Calculated properties

one S dopant at a first-layer Ir lattice site of the Ir(111) slab (S displaced from the lattice site after relaxation) was studied in rev-vdW-DF2, where its h_S above the clean-surface top atomic plane equals 1.39 Å, its off-site relaxation distance of sulfur equals 1.90 Å, its r(S–nearest Ir) equals 2.24 Å, its Bader effective charge of S equals -0.17 e and its largest atomic displacement in the host lattice equals 0.09 Å.